1. Ge4N2PbZn (P-6m2, hexagonal): optB88-vdW DOS within ~0.2 eV of E_F 0.374 states/eV per atom
2. AlAsMgSe (R3m, rhombohedral): DFT-r2SCAN bulk modulus K 61 GPa
3. As5GaIn5N (Cm, monoclinic), at 4 GPa: DFT-PBEsol DOS within ~0.4 eV of E_F 0.118 states/eV per atom
4. CdPb4Se5 (I4/mmm, tetragonal): DFT-r2SCAN theoretical lowest direct bandgap 0.938 eV
5. Ba2LaO6Ru (R-3, rhombohedral), +3% uniaxial strain along [0001], other dimensions held: GW (G0W0@r²SCAN) theoretical VBM–CBM gap 1.9 eV
6. AuGaCl4 (I-4): DFT-PBEsol formation energy from the elements -0.8 eV/atom
7. Cl6InK4Tl (C2/m, monoclinic), +0.5% biaxial strain in the (010) plane: DFT (LDA) theoretical VBM–CBM gap 3.3 eV
8. InGaAlAs3 (I4mm): DFT-PBEsol DOS within ~0.2 eV of E_F 0.341 states/eV per atom